r2SCAN+rVV10 gives Pb3Te2Cl2 (C2/m) an average Pb Bader charge of 0.96 e, an average Te Bader charge of -0.74 e and an average Cl Bader charge of -0.70 e. r2SCAN predicts that FrZn3F9 (P6/mmm) has an average Fr Bader charge of 0.96 e, an average Zn Bader charge of 1.71 e and an average F Bader charge of -0.68 e.